{"compound": "BaMgLa₂O₅", "space_group": "Immm", "method": "r²SCAN+D3(BJ)-ATM", "electron band mass [m_e]": 0.85}
{"compound": "Au2Ge2BiSb", "space_group": "Pm", "system": "+1% uniaxial strain along [001], other dimensions held", "method": "HSEsol", "remark": "doubtful: it relaxed to a cell whose proportions differ from the given one's by over 8%", "average DOS within approximately ±0.2 eV of the Fermi level [states/eV per atom]": 0.385, "ΔE vs. the undeformed cell [meV per atom]": 0.636, "uniaxial stress (tension positive) [GPa]": 0.914}